At the DFT (r2SCAN) level, Au7 Cu1 [I4/mmm] (remark: without LO-TO splitting) shows a maximum zone-center phonon frequency (no LO-TO splitting) of 152 cm⁻¹.

At the MACE-MPA-0 (machine-learned potential) level, Hf1 Mn4 W1 [P-3m1] (remark: without LO-TO splitting) shows a maximum zone-center phonon frequency (no LO-TO splitting) of 271 cm⁻¹.

At the PET-OMat-S+D3(BJ) (machine-learned potential) level, In2Al3AsSb4 [Cm] (remark: without LO-TO splitting) shows a maximum zone-center phonon frequency (no LO-TO splitting) of 343 cm⁻¹.

According to MACE-MPA-0 (machine-learned potential), Li4 O5 U1 [I4/m] (remark: without LO-TO splitting) has a maximum zone-center phonon frequency (no LO-TO splitting) of 699 cm⁻¹.

According to DFT (r2SCAN), a free-standing 2D crystal of C3NH5Cl (remark: without LO-TO splitting) has a maximum zone-center phonon frequency (no LO-TO splitting) of 3193 cm⁻¹.

At the PET-OMat-S (machine-learned potential) level, As4 S1 Sc5 [I4/mmm] (remark: without LO-TO splitting) shows a maximum zone-center phonon frequency (no LO-TO splitting) of 277 cm⁻¹.

At the PET-MAD-S 1.6 (machine-learned potential) level, Au1 Bi8 Pt3 [R-3] (remark: without LO-TO splitting) shows a maximum zone-center phonon frequency (no LO-TO splitting) of 140 cm⁻¹.

According to vdW-DF2, In3Ga3Sb2As4 [P3m1] (remark: without LO-TO splitting) has a maximum zone-center phonon frequency (no LO-TO splitting) of 217 cm⁻¹.

At the rVV10 level, C6H8O2 [C2/c] (remark: without LO-TO splitting) shows a maximum zone-center phonon frequency (no LO-TO splitting) of 3109 cm⁻¹.

According to PET-MAD-S 1.6+D3(BJ) (machine-learned potential), C10 F4 N4 S4 [P21/c] (on the lattice of C10H4N4S4) (remark: without LO-TO splitting) has a maximum zone-center phonon frequency (no LO-TO splitting) of 1595 cm⁻¹.

At the PET-OMat-S (machine-learned potential) level, Fe4MnRuPt4Ni2 [P4mm] (remark: without LO-TO splitting) shows a maximum zone-center phonon frequency (no LO-TO splitting) of 251 cm⁻¹.

At the PET-OMat-S (machine-learned potential) level, Ba1 Se3 Sm2 [P-3m1] (remark: without LO-TO splitting) shows a maximum zone-center phonon frequency (no LO-TO splitting) of 173 cm⁻¹.

At the DFT-PBEsol level, As1 Cd1 In1 Te1 [R3m] (remark: without LO-TO splitting) shows a maximum zone-center phonon frequency (no LO-TO splitting) of 202 cm⁻¹.

According to DFT-PBEsol, Co6 Ge4 Pd1 [P3m1] (remark: without LO-TO splitting) has a maximum zone-center phonon frequency (no LO-TO splitting) of 322 cm⁻¹.

According to hybrid DFT (HSE06), Mg2 Sn1 Te3 [P-3m1] (remark: without LO-TO splitting) has a maximum zone-center phonon frequency (no LO-TO splitting) of 258 cm⁻¹.

According to SevenNet-l3i5 (machine-learned potential), Co4 Fe3 Si2 [P-3m1] (remark: without LO-TO splitting) has a maximum zone-center phonon frequency (no LO-TO splitting) of 299 cm⁻¹.